[PBEsol (partly with r2SCAN force constants) + T-matrix] 4H-SiC (space group P63mc), Ir-for-C substitution (Ir_C), polytype 4H, site C(k), defect charge -1, Ir off-site after relaxation (remark: not checked against measurements; the defect's scattering is probably a little low; a charged defect's resonance can depend on the cell's size; from a small supercell, whose images affect the defect strongly): lowest-lying phonon scattering resonance frequency, phase-shift derived, sharp or broad = 3.3 THz